Computed values

With r²SCAN, we obtain for an O atom (bonded to 3 In and 1 Ga; 3.99 Å from the defect) at interstitial H (charge +1; as a hydroxyl; nearest metals Ga at 2.3 Å, Ga at 2.3 Å, Zn at 2.5 Å, In at 2.9 Å and In at 3.0 Å) in low-density amorphous InGaZnO<sub>4</sub> (5.53 g/cm³) (remark: not checked against measurements; a learned potential made the glass; includes a lasting rearrangement of the glass; without the cell's charged background, about 0.2 eV higher per unit of positive charge; with the core hole its sign may differ) an initial-state O 1s core-level shift (CLS) from the mean O binding energy in the defect-free film of 0.04 eV and an initial-state O 1s core-level shift (CLS) from the same atom's binding energy in the pristine structure of 0.08 eV. Calculations on aqueous [Ce(HO2)(H2O)7]³⁺ (distorted capped square antiprismatic, singlet, ligand bound by 1 O and 1 OH, protonated at coordinated O; ligand, in any protonation state: peroxide) with ωB97M-V/SMD//B3LYP-D4 with no outer waters yield a Ce–ligand Wiberg bond order (O donor) of 1.06, a Wiberg bond order from Ce to the ligand's OH of 0.38, a WBI_min(Ce–OH2) of 0.36 and a maximum Ce–OH₂ Wiberg bond index of 0.41. With r2SCAN+rVV10, we obtain for the band of the bend of NH bonded to two Si (the 2nd highest in wavenumber of 4 such; one mode per cell) at the reacting site after the step N-H* + Si(nPr)Cl3 → N-Si(nPr)Cl2* + HCl on β-Si<sub>3</sub>N<sub>4</sub>(0001) with surface densities of 6.0 nm⁻² for NH<sub>2</sub> and 6.0 nm⁻² for NH (1.5 nm² cell) (remark: such values missed their lab check in r2SCAN+rVV10; the product may have lower forms) a harmonic wavenumber of 1216 cm-1 and a harmonic vibrational frequency upon H-to-D isotopic substitution of 1012 cm-1. Calculations on the surface reaction BH_ad → B_ad + H_ad on Ir(211) in the presence of 14.6 preadsorbed F per nm² (1.09 nm² cell) with RPBE//rev-vdW-DF2 (remark: the layer rearranges into a higher form than its reference, and a lower one may exist; an adsorbed state may be short-lived; the layer has a lower arrangement that the search missed; the layer rearranges into a lower form than its reference; the products may have a lower form, or attract; the top lies below the separated reactants or products) yield a reverse activation energy relative to the separately adsorbed products of -1.14 eV.